Simulation summary

- CaPbTi2O6 (space group P4/mmm, no. 123), under an applied pressure of 8 GPa: GGA-PBEsol calculated smallest direct gap 1.471 eV
- In2GaAlS6 (space group R3, no. 146), under an applied pressure of 1 GPa: PBEsol+D3(BJ) calculated smallest direct gap 0.837 eV